DFT results

optB88-vdW gives AuAg<sub>2</sub>Hf (space group No. 139) (remark: doubtful: it includes the strain energy of another functional's geometry) an energy of formation of -0.1 eV per atom.
MS-PBEl predicts that KCsSbF<sub>6</sub> (space group No. 156) (remark: doubtful: it relaxed to a cell whose proportions differ from the given one's by over 8%) has an energy of formation of -2.4 eV per atom.